First-principles data

When a surface O atom (bonded to H and 2 Ga; 0.4 Å below the adsorbate-free surface's top heavy atom) beside reacted EtSH (split into C2H5S (on Zn) and H (on O)) on bare, unpassivated amorphous InGaZnO4 (adsorbate coverage of 0.86 per nm²) is calculated with HSE06 ΔSCF on r²SCAN+rVV10 geometries (remark: its lab check passed, but had no case like this; one small patch, and a learned potential made the glass; other products may be lower), the BE(O 1s) relative to E_vac of the surface prior to adsorption (single-line experimental calibration) is 539.25 eV and the ΔBE(O 1s) vs. the substrate peak is 3.20 eV. When NH2 adsorbed on amorphous SiO2 with 4.1 F per nm² (adsorbed without dissociation, 0.69/nm²) is calculated with r²SCAN+rVV10 (remark: not checked against measurements; one small patch, and a learned potential made the glass; the surface is metastable, as it has a lower form), the adsorption energy E_ads (negative = exothermic) is -0.43 eV.